{"compound": "ZrCrW", "space_group": "P4̄m2", "method": "r²SCAN", "density of states N(E) averaged over approximately EF ± 0.4 eV [states/eV per atom]": 0.661}
{"compound": "LaRhNiSnSb", "space_group": "P4/nmm", "method": "PBEsol+DMFT", "maximum long-time d-shell magnetic moment in the paramagnetic phase [Bohr magnetons]": 0.141, "max. d-shell μ_inst [Bohr magnetons]": 1.173, "quasi-particle mass in units of the bare band mass": 1.139}